Compound; Symmetry; System; Functional; Remark; Substitution energy [eV]
monoclinic In2BiSbTe4; P2/m; substitutional selenium on the tellurium site (next to 2 Bi, 3 In and 1 Sb), 1 in 16; MS1; doubtful: it includes the strain energy of another functional's geometry; -0.14
rhombohedral SrNiCuZn; R3m; substitutional platinum on the nickel site, 1 in 8; hybrid DFT (HSE06); doubtful: it includes the strain energy of another functional's geometry; -1.56
triclinic Cr2Hf2C3; P-1; substitutional cobalt on the chromium site, 1 in 10; hybrid DFT (HSE06); -; 0.25
tetragonal Ir2CoNiAl4; P4/mmm; substitutional silver on the nickel site, 1 in 4; hybrid DFT (HSE06); doubtful; 1.66
trigonal Mo7CrN8; P3m1; substitutional bismuth on the molybdenum site (site 3 of 3), 1 in 14; MACE-MPA-0 (machine-learned potential); doubtful; 6.01
rhombohedral Ba2Pd6CuP; R-3m; substitutional silver on the copper site, 1 in 4; DFT (r2SCAN); -; 0.62
rhombohedral InAl6P4As3; R3m; substitutional germanium on the phosphorus site (site 3 of 4), 1 in 12; revTPSS; doubtful: it includes the strain energy of another functional's geometry; 2.01
tetragonal HfPd9Sn2; P4/mmm; substitutional arsenic on the tin site, 1 in 4; DFT (LDA); doubtful: it includes the strain energy of another functional's geometry; 1.47
Cs2Ba3Cu2Sb2S10; P-1; P substituting for S (site 1 of 5), 1 in 20; r2SCAN+D3(BJ); doubtful: it includes the strain energy of another functional's geometry; 1.93
wolframite-type ScNbO4; P2/c; In substituting for Sc, 1 in 4; AM05; doubtful: it includes the strain energy of another functional's geometry; 5.05
monoclinic CsVP2S7; C2; substitutional germanium on the phosphorus site, 1 in 6; DFT (r2SCAN); -; 0.33
rhombohedral Sc4RhCo2Zn; R-3m; substitutional iridium on the rhodium site, 1 in 4; SevenNet-l3i5 (machine-learned potential); -; -0.22